Simulation summary

| compound | system | method | remark | electrostatic potential step at s = 4.67 Å (vacuum above minus below) [V] |
|---|---|---|---|---|
| α-In2Se3-type Al2Se2Te monolayer ordered Se-Al-Se-Al-Te upward | uniform polarization switching at frozen lattice from the bottom-fourfold, top-sixfold state, s is the path length over every atom, polar form with fourfold metal below | r2SCAN+rVV10 | not checked against measurements | 1.93 |